{"compound": "monoclinic In4Au4TeSe7", "space_group": "Pm, #6", "method": "GGA-PBEsol", "calculated E_g (direct) [eV]": 1.487}
{"compound": "monoclinic Cr2Cu2Ca2TeS5", "space_group": "Pm, #6", "method": "GGA-PBEsol", "elastic-constant Debye temperature T_D [K]": 332.6}
{"compound": "Ta5Rh", "space_group": "Cmmm", "system": "+3% uniaxial strain along [100]", "method": "r²SCAN", "remark": "doubtful: the average over energy may be far from the value at the Fermi level itself, and can even change the other way", "electronic DOS in a window of about ±0.2 eV centered on the Fermi energy [states/eV per atom]": 0.679}
{"compound": "zincblende HgSe", "system": "+3.6% shear strain between [110] and [001]", "method": "r²SCAN", "mean NN distance [angstrom]": 2.681, "minimum first-shell distance around Hg [angstrom]": 2.681, "longest Hg bond length in the first coordination shell [angstrom]": 2.683}
{"compound": "ScPt5Sb", "space_group": "P4/mmm", "method": "MACE-MPA-0 (machine-learned potential)", "volume per atom [A^3/atom]": 17.7}
{"compound": "monoclinic Mo2WTe6", "space_group": "C2/m, #12", "system": "+1.2% biaxial strain in the (001) plane", "method": "HISS", "calculated VBM–CBM gap [eV]": 0.00}
{"compound": "triclinic C14H14Cl2N2OZn", "space_group": "P-1, #2", "method": "LDA", "remark": "doubtful", "electron band mass [m0]": 4.82}
{"compound": "rhombohedral Al2PAs", "space_group": "R-3m, #166", "method": "SOGGA", "formation energy per atom [eV per atom]": -0.12}